DFT results

Task: estimate the HSE06 ΔSCF on r²SCAN+rVV10 geometries result for a surface O atom (bonded to 3 In, and to Si of the adsorbate; 0.2 Å above the adsorbate-free surface's top heavy atom) beside reacted SiH2Cl2 (split into ClH2Si (on O) and Cl (on In)) on bare bixbyite In2O3(111) (coverage 0.56 per nm²) (remark: its lab check passed, but had no case like this; other products may be lower).
Answer: EB(O 1s) (adsorbate-free surface E_vac = 0, calibrated to one experimental line) 536.68 eV and O 1s binding energy shift relative to the substrate peak 1.78 eV

Q: What does RPBE ΔSCF on r²SCAN+rVV10 geometries give for an O atom (bonded to H and Si, and to Cu of the surface) of intact adsorbed SiMe3(OH) on clean Cu(111) (coverage 1.14 per nm²) (remark: its lab check passed, but had no case like this)?
A: The EB(O 1s) (EF = 0, calibrated to one experimental line) is 532.34 eV.

Q: What does HSE06 ΔSCF on r²SCAN+rVV10 geometries give for a surface O atom (bonded to 2 Hf, and to S of the adsorbate; 0.2 Å above the adsorbate-free surface's top heavy atom) beside reacted SOCl2 (split into ClOS (on Hf and O) and Cl (on Hf)) on HfO2(-111) (monoclinic, clean surface) (coverage 0.76 per nm²) (remark: its lab check passed, but had no case like this; other products may be lower)?
A: The EB(O 1s) (adsorbate-free surface E_vac = 0, calibrated to one experimental line) is 538.07 eV and the O 1s binding energy shift relative to the substrate peak is 2.58 eV.

Task: estimate the r²SCAN ΔSCF on r²SCAN+rVV10 geometries result for a surface O atom (bonded to Ti; accepting an H bond from N, accepting 2 H bonds from O; 0.2 Å below the adsorbate-free surface's top heavy atom) beside reacted HNMe2 (turned into C2H8N (with H from the slab, with no bond to the surface)) on hydroxylated (001) face of anatase-phase TiO2 bearing 4.7 terminal OH groups per square nanometer (coverage 0.78 per nm²) (remark: the real surface's full reconstruction is left out; other products may be lower).
Answer: EB(O 1s) (adsorbate-free surface E_vac = 0, calibrated to one experimental line) 535.31 eV, O 1s binding energy shift relative to the substrate peak -0.34 eV, initial-state O 1s chemical shift referenced to the substrate signal -0.67 eV and final-state component of the O 1s CLS (referenced to the substrate line) 0.33 eV

Task: estimate the HSE06 ΔSCF on r²SCAN+rVV10 geometries result for a surface O atom (bonded to H and 2 Al, and to Sn of the adsorbate; donating 2 H bonds to O; level with the adsorbate-free surface's top heavy atom) beside intact adsorbed SnCl2 on hydroxylated α-Al2O3 (0001) facet with bridge-bonded OH at a surface concentration of 15.3/nm² (coverage 0.73 per nm²) (remark: its lab check passed, but had no case like this).
Answer: EB(O 1s) (adsorbate-free surface E_vac = 0, calibrated to one experimental line) 536.05 eV and O 1s binding energy shift relative to the substrate peak 1.89 eV

Task: estimate the r²SCAN ΔSCF on r²SCAN+rVV10 geometries result for an O atom (bonded to C and Si) of intact adsorbed (3-aminopropyl)triethoxysilane on (0001) face of ruthenium with 25% of its hcp hollows filled by oxygen in a 2×2 superstructure (coverage 0.57 per nm²) (remark: its lab check passed, but had no case like this; the hole is probably overscreened in this small cell).
Answer: EB(O 1s) (EF = 0, calibrated to one experimental line) 532.75 eV

Q: What does HSE06 ΔSCF on r²SCAN+rVV10 geometries give for a surface O atom (bonded to H and Si, and to Al of the adsorbate; donating an H bond to O; 0.9 Å below the adsorbate-free surface's top heavy atom) beside the adsorbed product of the step O-H* + AlMe2(OiPr) → O-AlMe(OiPr)* + CH4 on non-crystalline SiO2 carrying 4.1 OH per nm² of surface (coverage 0.69 per nm²) (remark: its lab check passed, but had no case like this; one small patch, and a learned potential made the glass; the surface is metastable, as it has a lower form; the product may have lower forms)?
A: The EB(O 1s) (adsorbate-free surface E_vac = 0, calibrated to one experimental line) is 539.74 eV and the O 1s binding energy shift relative to the substrate peak is 1.57 eV.

Task: estimate the HSE06 ΔSCF on r²SCAN+rVV10 geometries result for an O atom (bonded to H and C, and to Zn of the surface; donating an H bond to S) of intact adsorbed EtOH on bare zinc-blende ZnS(110) (coverage 0.82 per nm²) (remark: its lab check passed, but had no case like this).
Answer: EB(O 1s) (adsorbate-free surface E_vac = 0, calibrated to one experimental line) 538.66 eV